Calculated properties

CuFe (P4/mmm)
functional: DFT (PBEsol)
remark: doubtful
mean nearest-neighbour distance: 2.463 Å

PtLi2(11-20) slab (P6/mmm), 12.5 Å film
functional: DFT (PBEsol)
N(E) within ~0.2 eV of EF: 0.262 states/eV per atom